Calculated properties

## Ta₅NbCd₃Ag (Amm2)
DFT-r2SCAN results
calculated band gap: 0.00 eV

## CsRbSr₂P₂ (P4mm)
DFT-PBEsol results
directionally averaged hole effective mass (harmonic mean): 0.704 m_0
G_VRH: 7.11 GPa
Young's modulus (Voigt–Reuss–Hill average): 19.13 GPa
elastic constant C11: 39.66 GPa
elastic constant C12: 5.22 GPa

## TiAu2Cu (P4mm)
DFT (LDA) results
V/N: 15.1 A^3/atom

## Nb₂CrMn (Fm-3m)
DFT-PBEsol results
elastic constant C44: 60.15 GPa
Poisson's ratio (Voigt–Reuss–Hill average): 0.335
longitudinal wave speed cL in a polycrystal: 6.322 km s⁻¹
transverse sound velocity vt of the polycrystalline aggregate: 3.152 km s⁻¹
Debye characteristic temperature from elastic data: 435.7 K